Calculated properties

With PBEsol on HSE06 geometries, we obtain for interstitial N in BN [F-43m] (charge 0, spin 1/2, about D2 symmetry, nucleus: B with 4 N at 1.56 to 1.58 Å, 2.87 Å from the atom with the most spin, mean of 4 alike) an isotropic component of the boron-11 hyperfine interaction of -0.28 MHz, a ¹¹B anisotropic hyperfine constant b (A∥ = a + 2b) of 0.69 MHz, a C$_{Q}$(¹¹B) of -0.13 MHz and a net spin within the atom's Voronoi cell of 0.000 electrons.